DFT results

[PET-MAD-S 1.6 (machine-learned potential)] NbTi2Si2Ge (P2/m), +3% biaxial strain in the (001) plane: energy relative to the unstrained cell = 18.69 meV/atom, mean in-plane stress, positive in tension = 6.411 GPa
[DFT (PBEsol)] TiVSi₄ (Amm2), biaxially strained by +1.2% in the (010) plane: volume = 14 Å³/atom
[r2SCAN+rVV10] InBN2 (P-3m1) (remark: doubtful): energy of formation = 0.3 eV/atom
[DFT (PBEsol)] CaCoNiP₂ (I4̄m2): net moment = 0.1 μB/atom